{"compound": "Ni5USi3", "space_group": "P4/mmm", "method": "PBEsol+SOC", "remark": "doubtful", "DOS near EF (about ±0.2 eV) [states/eV per atom]": 1.680, "largest local spin magnetic moment μ_spin [μ_B]": 0.010}